Computed values

Within DFT (PBE), Hf4CN3 (Pm-3m) (remark: doubtful) is found to have a density of states within about 0.4 eV of the Fermi energy of 0.254 states/eV per atom.